r2SCAN meta-GGA run on Ti2B2C (P63/mmc) finished: magnetic moment = 0.00 μB/atom